Simulation summary

When Ag3AlB8 in P6/mmm is calculated with HSE06, the heat of formation is 0.36 eV per atom.